First-principles data

[PET-MAD (on structures that it relaxed, not DFT)] ZrLaN2 in R-3m, no. 166, (10-14) slab: dissociative adsorption barrier of gas-phase CH4 (MLIP, on MLIP-relaxed structures) = 0.58 eV, CH4 dissociation barrier from the adsorbed state, with energies and relaxed structures from a machine-learned interatomic potential = 0.81 eV